LaZnPO (space group P4/nmm) by the study of doping limits (r2SCAN, against HSE06's band edges) → VBM-referenced Fermi energy at the hole-doping limit 0.01 eV, n-type Fermi-level pinning position below the conduction band edge 0.03 eV
Cu2HfO3 (space group Cm) by the study of doping limits (r2SCAN, against HSE06's band edges) → VBM-referenced Fermi energy at the hole-doping limit 0.46 eV, n-type Fermi-level pinning position below the conduction band edge 2.28 eV
KScSeS (space group R3m) by the study of doping limits (r2SCAN+rVV10, against HSE06's band edges) → VBM-referenced Fermi energy at the hole-doping limit -0.41 eV, n-type Fermi-level pinning position below the conduction band edge -0.71 eV, larger of the doping-limit offsets E$_{C}$ − E$_{lim}$(n) and E$_{lim}$(p) − E$_{V}$ -0.41 eV
Hg$_{2}$GeTe$_{2}$Se$_{2}$ (space group C2, monoclinic) by the study of doping limits (r2SCAN+rVV10, against HSE06's band edges) → VBM-referenced Fermi energy at the hole-doping limit 0.00 eV, n-type Fermi-level pinning position below the conduction band edge -0.25 eV
anti-Ruddlesden-Popper Sr$_{4}$Sb$_{2}$O by the study of doping limits (r2SCAN+rVV10, against HSE06's band edges) → VBM-referenced Fermi energy at the hole-doping limit -0.39 eV, n-type Fermi-level pinning position below the conduction band edge -0.61 eV
GaTe (gallium telluride) (space group R$\bar{3}$m, rhombohedral) by the study of doping limits (r2SCAN+rVV10, against HSE06's band edges) → VBM-referenced Fermi energy at the hole-doping limit -1.28 eV, n-type Fermi-level pinning position below the conduction band edge -0.32 eV
LiCd2InTe4 (space group I-4) by the study of doping limits (r2SCAN, against HSE06's band edges) → VBM-referenced Fermi energy at the hole-doping limit 0.63 eV, n-type Fermi-level pinning position below the conduction band edge 0.24 eV
β-In2Se3 (space group R-3m) by the study of doping limits (r2SCAN+rVV10, against HSE06's band edges) → VBM-referenced Fermi energy at the hole-doping limit 0.55 eV, n-type Fermi-level pinning position below the conduction band edge -0.88 eV
CdZnO$_{2}$ (space group Pna2$_{1}$, orthorhombic) by the study of doping limits (r2SCAN, against HSE06's band edges) → VBM-referenced Fermi energy at the hole-doping limit 0.20 eV, n-type Fermi-level pinning position below the conduction band edge -2.03 eV
Na$_{2}$AgZn$_{2}$TaO$_{6}$ (space group C2/m, monoclinic) by the study of doping limits (r2SCAN, against HSE06's band edges) → VBM-referenced Fermi energy at the hole-doping limit 0.25 eV, n-type Fermi-level pinning position below the conduction band edge 2.48 eV, lower of the n-type and p-type doping limits 0.25 eV
Ca$_{3}$MgSe$_{4}$ (space group Cmmm, orthorhombic) by the study of doping limits (r2SCAN+rVV10, against HSE06's band edges) → VBM-referenced Fermi energy at the hole-doping limit -0.30 eV, n-type Fermi-level pinning position below the conduction band edge 0.16 eV, larger of the doping-limit offsets E$_{C}$ − E$_{lim}$(n) and E$_{lim}$(p) − E$_{V}$ 0.16 eV
CaY$_{2}$Se$_{4}$ (space group I$\bar{4}$2d, tetragonal) by the study of doping limits (r2SCAN+rVV10, against HSE06's band edges) → VBM-referenced Fermi energy at the hole-doping limit 1.07 eV, n-type Fermi-level pinning position below the conduction band edge 0.29 eV
Zn$_{4}$PS$_{2}$Br (space group Pmn2$_{1}$, orthorhombic) by the study of doping limits (r2SCAN, against HSE06's band edges) → VBM-referenced Fermi energy at the hole-doping limit 0.99 eV, n-type Fermi-level pinning position below the conduction band edge 1.14 eV, lower of the n-type and p-type doping limits 0.99 eV
Sn4GeO5 (space group P4/n) by the study of doping limits (r2SCAN+rVV10, against HSE06's band edges) → VBM-referenced Fermi energy at the hole-doping limit -0.20 eV, n-type Fermi-level pinning position below the conduction band edge -0.15 eV
InAlSb$_{2}$ (space group I$\bar{4}$2d, tetragonal) by the study of doping limits (r2SCAN+rVV10, against HSE06's band edges) → VBM-referenced Fermi energy at the hole-doping limit -0.58 eV, n-type Fermi-level pinning position below the conduction band edge -0.10 eV